Simulation summary

1. Nb$_{2}$Ni$_{3}$Cu (space group P6$_{3}$/mmc, hexagonal): r²SCAN unscreened plasma energy of free electrons 2.93 eV, least unscreened plasma energy over polarisations 2.87 eV, lowest plasmon 16.86 eV, plasmonic quality −ε1/ε2 at 633 nm 0.37, sunlight absorbed by an opaque piece 34 %, daylight through a 10 nm film 17 %
2. vanadium oxyphosphate (space group P2$_{1}$/c, monoclinic): HSE theoretical least direct gap 3.32 eV, theoretical band gap with spin-orbit coupling 3.27 eV
3. Ni2Rh6Zn (space group C2/c): r²SCAN formation energy -0.04 eV/atom
4. LaSc4Se6 (space group Cmcm): r²SCAN mean Bader basin volume (La) 21.4 Å³, mean Bader basin volume (Sc) 11.4 Å³, mean Bader basin volume (Se) 30.5 Å³
5. ZnF3 (space group R-3c): r²SCAN colour CIELAB (L*) 74, colour CIELAB (a*) 3, colour CIELAB (b*) -16, colour CIELAB (C*) 17
6. Zr$_{6}$GeP$_{2}$ (space group P$\bar{6}$2m, hexagonal): r²SCAN field gradient Vzz (Ge) -6.46 ×10²¹ V/m², field gradient's asymmetry (Ge) 0.00, quadrupole coupling size (Ge) 30.6 MHz, highest NQR line (Ge) 5.10 MHz, field gradient Vzz (P) 1.44 ×10²¹ V/m², field gradient's asymmetry (P) 0.00
7. Cs$_{3}$Cu$_{2}$Br$_{5}$ (space group Pnma, orthorhombic): r²SCAN+rVV10 distance to the next valence band 0.00 eV
8. TlAgCd$_{2}$Cl$_{8}$ (space group P2/m, monoclinic): r²SCAN+rVV10 hole mass (along [10−1]) 0.64 m_e, hole mass (along b) 5.5 m_e
9. wurtzite-stannite Ag₂ZnGeS₄: r²SCAN electrons per atom (filled shells, Ag 4d) 9.8, band centre from the valence band top (filled shells, Ag 4d) -3.14 eV, electrons per atom (filled shells, Zn 3d) 10, band centre from the valence band top (filled shells, Zn 3d) -6.84 eV, electrons per atom (filled shells, Ge 4s) 1.2, band centre from the valence band top (filled shells, Ge 4s) -10.74 eV
10. K$_{3}$TiBr$_{7}$ (space group Cm, monoclinic): HSE theoretical least direct gap 2.03 eV, theoretical band gap with spin-orbit coupling 1.97 eV
11. KNa$_{5}$Be$_{8}$O$_{11}$ (space group P$\bar{1}$, triclinic): r²SCAN nearest neighbours (Be–O) 1.53 Å, nearest neighbours (Na–O) 2.28 Å, nearest neighbours (K–O) 2.70 Å
12. Sc$_{5}$MgSb$_{6}$ (space group C2/m, monoclinic): r²SCAN+rVV10 formation energy -0.96 eV/atom